Computed values

Ru growth on Ru(0001) by thermal ALD, half-cycle A: Ru(tmm)(CO)3, half-cycle B: CH3CH(CH3)OH, doses: 10 Pa for 2 s then 100 Pa for 10 s, with 5 s purges, tmm: trimethylenemethane by a mean-field microkinetic model on r²SCAN+rVV10//rev-vdW-DF2 (worse than guessing on published processes) (remark: this model missed its lab check; the model has no sink for the precursor's carbon, so any that stays limits growth; no growth of Ru, with solid C favoured; that may be false, as this functional puts deposition too far uphill) => net number of Ru atoms deposited per unit area per cycle at 200 °C 0.00 atoms/nm²